{"compound": "Si3N4", "system": "primary N recoil, β-Si3N4 structure, on a threefold axis, 3-fold coordinated by Si, 182-atom supercell at 0 K, PKA direction [-0.96 1 -0.04 0.97], 15° from the nearest bond direction, impact parameter 0.5 Å with the Si atom 1.7 Å ahead", "method": "r²SCAN molecular dynamics", "maximum PKA displacement at a recoil energy of 35.7 eV [Å]": 1.90, "maximum PKA displacement at a recoil energy of 39.1 eV [Å]": 2.33, "maximum PKA displacement at a recoil energy of 42.8 eV [Å]": 3.01}
{"compound": "cubic AlSb", "space_group": "F-43m", "system": "primary Sb recoil, PKA bonded to 4 Al, 144-atom supercell, T = 0 K, recoil about 3° off [-1-1-1] and 3° from the direction to a bonded neighbor, impact parameter 0.1 Å with the Al atom 2.7 Å ahead", "method": "r²SCAN molecular dynamics", "maximum PKA displacement at a recoil energy of 6.91 eV [Å]": 1.89, "maximum PKA displacement at a recoil energy of 8.29 eV [Å]": 2.13, "maximum PKA displacement at a recoil energy of 9.09 eV [Å]": 1.70, "maximum PKA displacement at a recoil energy of 9.95 eV [Å]": 1.82, "maximum PKA displacement at a recoil energy of 10.9 eV [Å]": 1.96, "maximum PKA displacement at a recoil energy of 11.9 eV [Å]": 2.14}
{"compound": "Sb2Te3", "system": "primary Te recoil, tetradymite structure, 3 bonded Sb neighbours, 140-atom simulation cell, 0 K, lattice from r2SCAN+rVV10, PKA velocity along [-1 0.34 0.66 -0.45], misaligned 100° from the nearest bond direction, straight-line closest approach 1.7 Å to the Te atom 3.5 Å downstream", "method": "r²SCAN molecular dynamics", "maximum PKA displacement at a recoil energy of 17.2 eV [Å]": 3.88, "maximum PKA displacement at a recoil energy of 20.6 eV [Å]": 3.90, "maximum PKA displacement at a recoil energy of 22.6 eV [Å]": 4.54, "maximum PKA displacement at a recoil energy of 24.8 eV [Å]": 5.79}
{"compound": "cubic BN", "space_group": "F-43m", "system": "primary N recoil, primary knock-on atom with 4 bonds to B, initial velocity along [-0.08 -1 -0.75], 33° from head-on with a bonded neighbor, aimed 0.4 Å wide of the N atom 2.5 Å ahead, 184-atom system at 0 K", "method": "r²SCAN molecular dynamics", "maximum PKA displacement at a recoil energy of 11.9 eV [Å]": 0.83, "maximum PKA displacement at a recoil energy of 17.2 eV [Å]": 1.06, "maximum PKA displacement at a recoil energy of 20.6 eV [Å]": 1.23, "maximum PKA displacement at a recoil energy of 24.8 eV [Å]": 2.13, "maximum PKA displacement at a recoil energy of 29.7 eV [Å]": 2.48, "maximum PKA displacement at a recoil energy of 32.6 eV [Å]": 2.68}